| Compound | Space group | Case | Method | Remark | Surface energy [J/m2] |
|---|---|---|---|---|---|
| monoclinic SnSi₉ | Cc | (111̄) surface plane | r²SCAN | may be polar | 1.46 |
| rhombohedral Zr₂Cd₃ | R3̄m | (011̄5) surface plane | GGA-PBEsol | - | 1.03 |
| orthorhombic Ba₁₆CaPt₇O₂₄ | Amm2 | (021) surface plane | r²SCAN | may be polar | 0.80 |
| FeNb2O3 | P4/mmm | (100) surface | GGA-PBEsol | - | 1.36 |
| hexagonal CaAl₃ | P6₃/mmc | (112̄0) surface plane | r2SCAN+rVV10 | - | 0.97 |
| hexagonal AlTi₄N₃ | P6₃/mmc | (101̄1) surface plane | r²SCAN | - | 2.15 |
| TaPt5Be | P4/mmm | (111) surface | r²SCAN | - | 2.20 |
| tetragonal SrMg₂Al₂N₄ | P4/m | (100) surface plane | r²SCAN | - | 1.55 |
| hexagonal ScNb₃S₆ | P6₃22 | (0001) surface plane | r²SCAN | - | 1.03 |
| Ba2InAs2F | I-42d | (001) surface | r2SCAN+rVV10 | perhaps lowered by a distortion | 0.88 |
| tetragonal MgAl₄SiAs₆ | P4̄2₁m | (110) surface plane | r²SCAN | - | 0.81 |
| vysotskite (palladium monosulfide) | P4₂/m | (121) surface plane | r²SCAN | - | 0.88 |
| Cs2AgYBr4Cl2 | I4/mmm | (114) surface | r2SCAN+rVV10 | - | 0.32 |
| perovskite YVO₃ | Pnma | (120) surface plane | r²SCAN | may be polar | 1.60 |
| orthorhombic LaYAl₂O₆ | Pmn2₁ | (210) surface plane | r²SCAN | - | 1.56 |
| monoclinic Ti₃Pd₂AuBN₂ | P2/m | (001) surface plane | r²SCAN | - | 1.22 |